Computed values

r2SCAN gives a dilute Ge solute in Ta4SiC2 (Cmcm) a Ge solution energy E$_{sol}$ of 0.34 eV, a germanium solution energy E$_{sol}$ at saturation of 0.34 eV and a lattice volume change per dissolved germanium atom of 1.9 Å³. r2SCAN predicts that the (110) surface of PbCu2HgSeS3 (Cm) has a surface energy per unit area of 0.3 J m⁻².